First-principles data

With HSE06 ΔSCF on r2SCAN geometries, we obtain for the hydrogen interstitial (H_i) in 2H-MoS2 (P6_3/mmc, hexagonal) (2H polytype, at the measured lattice, charge -1, atom: Mo with 6 S at 2.36 to 2.74 Å, 4.2 Å from the defect) (remark: such values missed their lab check, which had only other elements) a binding-energy shift of the Mo 3d photoemission peak from its position in the defect-free material of -1.25 eV.